First-principles data

YAuGe (P63mc), reaction: uptake_N2; the RPA on a reaction (on r2SCAN's orbitals); RPA energy released on N2 uptake 2.66 eV per molecule
Sr2ZnTl2Sn (Cm); the RPA on a reaction (on r2SCAN's orbitals, with some energies from r2SCAN) (remark: from its rivals); RPA energy released on N2 uptake 0.93 eV per molecule